First-principles data

SnF4 (I41/a), at 600 K
functional: r²SCAN
lattice thermal conductivity along the a axis: 1.9 W/(m·K)
phonon thermal conductivity along b: 1.9 W/(m·K)
phonon thermal conductivity parallel to c: 2.9 W/(m·K)